First-principles data

pristine (10-10)-oriented slab of wurtzite-phase ZnO, surface Zn atom (bonded to 3 O, and to N of the adsorbate; 0.1 Å below the adsorbate-free surface's top heavy atom) beside the adsorbed product of the step SiH(NMe2)3 → SiH(NMe2)2* + NMe2*, areal coverage of 0.75 per square nanometer / r²SCAN ΔSCF on r²SCAN+rVV10 geometries (remark: its lab check passed, but had no case like this; its calibration, in a metal, may not carry over; the product may have lower forms) / Zn 2p3/2 binding energy (referenced to the vacuum level of the adsorbate-free surface, calibrated to one measured line): 1027.20 eV